Mg₃InAsSe₃ in R3m, no. 160 by r2SCAN meta-GGA → magnetization M 0.00 μB per atom
CaBeBCN in P4/mbm, no. 127 by TASK → calculated difference between the minimum direct gap and the fundamental gap with the TASK functional 0.10 eV
BaAg8 in Cmmm by r2SCAN meta-GGA → crystallographic density D_x 8.54 g/cm3, energy relative to the most stable decomposition products 120 meV/atom, cohesive energy (E_coh) 2.77 eV/atom, density of states at the Fermi level 0.35 per eV per atom
Mg3WON3 in Pm-3m by r2SCAN, from the optical spectrum → plasma frequency of the Drude term 5.07 eV
Fe2TiSb in Fm-3m, double counting: fixed, bands: r2scan, kelvin: 600 by r2SCAN+DMFT at 600 K with a fixed double counting → resistivity change with the assumed scattering rate scaled by 0.1 4 %, electronic contribution to the thermal conductivity of the paramagnetic phase at 600 K (DMFT) 2.7 W/(m K)
ordered WSe₁.₅S₀.₅ in P6₃/mmc, no. 194 by r2SCAN+rVV10 → magnetization M 0.00 μB per atom
cubic barium zirconium oxide in Pm-3m, no. 221, temperature: 300 by PET-MAD, anharmonic (SCPH), on a structure that the potential relaxed and DFT didn't → σ^A (300 K, SCPH, MLIP, no zero-point motion) 0.20
Ge₂Si in Cmcm, no. 63, temperature: 300 by Boltzmann equation in PET-MAD, on a structure that the potential relaxed and DFT didn't → relative coherence contribution to the lattice thermal conductivity at 300 K (BTE, machine-learned potential) 0.30 %, 4-phonon scattering normalised by total scattering for heat-transporting modes at 300 K (phonon Boltzmann equation, MLFF) 6.8 %, MFP below which phonons contribute 50% of κ_lat at 300 K (ML potential, BTE) 334.8 nm, MLIP lattice thermal conductivity in the a direction at 300 K from the phonon BTE 42.38 W/(m K), κ_lat along the b axis at 300 K from the phonon Boltzmann equation with a machine-learned potential 31.66 W/(m K), κ_L,c(300 K) from MLIP + phonon BTE 20.79 W/(m K)